First-principles data

With DFT-r2SCAN, we obtain for TaW₃ (space group Pm3̄n, #223) (+1% biaxial strain in the (110) plane) a computed bandgap energy of 0.00 eV.